{"formula": "zinc-blende gallium(III) nitride", "sg": "F4̄3m", "case": "(110) facet, 11.3 Å thick film", "xc": "PBE0@PBE", "theoretical band gap [eV]": 3.27, "experiment": "bulk GaN (cubic, F-43m): band gap = 3.23 eV (300 K)"}